Simulation summary

layer of adsorbed Br atoms on Si/Ti-terminated C54 TiSi2(131) (lattice parameters a < b < c), 1.11 nm² cell by optB88-vdW//rev-vdW-DF2 (remark: not checked against measurements) → adsorbate formation energy averaged over the layer, 8.1 nm⁻², with the chemical potential set by Br2(g) -1.85 eV, adsorbate formation energy averaged over the layer, 9.0 nm⁻², with the chemical potential set by Br2(g) -1.66 eV
atomic Cl overlayer on the Al-Rh co-terminated (110) face of RhAl, 1.01 nm² cell by r2SCAN+rVV10//rev-vdW-DF2 (remark: not checked against measurements) → adsorbate formation energy averaged over the layer, 1.0 nm⁻², with the chemical potential set by Cl2(g) -2.38 eV, adsorbate formation energy averaged over the layer, 3.0 nm⁻², with the chemical potential set by Cl2(g) -2.41 eV, adsorbate formation energy averaged over the layer, 4.0 nm⁻², with the chemical potential set by Cl2(g) -2.45 eV, adsorbate formation energy averaged over the layer, 5.9 nm⁻², with the chemical potential set by Cl2(g) -2.28 eV, adsorbate formation energy averaged over the layer, 6.9 nm⁻², with the chemical potential set by Cl2(g) -2.20 eV, adsorbate formation energy averaged over the layer, 7.9 nm⁻², with the chemical potential set by Cl2(g) -2.15 eV
an adlayer of EtCp on Ni(111), 0.85 nm² cell by RPBE//rev-vdW-DF2 (remark: not checked against measurements) → E_f per adsorbate at 1.2 nm⁻² (average, referenced to CH4(g) and H2(g)) 7.75 eV, E_f per adsorbate at 2.4 nm⁻² (average, referenced to CH4(g) and H2(g)) 8.17 eV, E_f per adsorbate at 3.5 nm⁻² (average, referenced to CH4(g) and H2(g)) 8.81 eV
atomic F overlayer on the Co-Si co-terminated (110) face of CoSi2, 1.21 nm² cell by r2SCAN+rVV10//rev-vdW-DF2 (remark: not checked against measurements; the surface itself rearranges; lies above a mixture of thinner and denser layers in rev-vdW-DF2; may be far too high, as forms that rebuild the surface were set aside) → adsorbate formation energy averaged over the layer, 14.0 nm⁻², with the chemical potential set by F2(g) -3.92 eV